Computed values

- As1 Cd1 Cl1 Sr1 (Pmm2): DFT (PBEsol) volume 26 Å³ per atom
- Al2 Ta1 (P6/mmm): DFT (PBEsol) formation energy -0.1 eV per atom